Computed values

## AlMn$_9$ (P4/nmm, tetragonal)
r²SCAN results
magnetic moment per atom: 0.00 μB/atom

## Zn2VN3 (Cmc21)
r²SCAN results
bulk modulus B$_0$: 171 GPa

## GaAcLaN$_3$ (C2/c, monoclinic)
r2SCAN+rVV10 results
bulk modulus B$_0$: 132 GPa

## NiCaSb (F$\bar{4}$3m, cubic)
r²SCAN results
average volume per atom: 21.8 Å^3/atom

## ScLiSiO$_4$ (Pnma, orthorhombic), ion: Cu, by: interstitial, directions: 1
HSE06 (on a learned potential's structures, which DFT didn't relax again where its forces were small, with any size correction from that potential's own relaxations, and in HSE06's lattice) results
copper interstitial migration energy along the most favorable pathway (HSE06): 1.40 eV

## Ru$_8$Tl$_8$O$_{27}$ (P$\bar{4}$m2, tetragonal)
r²SCAN results
average volume per atom: 12.5 Å^3/atom

## ZnBeTe2 (I-42d), interstitial H
the study of a defect in HSE06 (with r2SCAN+rVV10's lattice and size correction) results
depth of the defect donor level from the conduction band edge (HSE06 hybrid functional): 1.76 eV
defect acceptor ionization energy E$_A$ − E$_V$ calculated with HSE06: 1.00 eV
HSE06 trap depth of the deepest defect level, relative to the nearest band edge: 1.00 eV
HSE06 formation energy of H_i⁺ at the VBM (H$_2$ gas reference): 1.33 eV

## In31MoSe40S8 (P1)
r2SCAN+rVV10 results
shear elastic modulus: 19 GPa
E: 48 GPa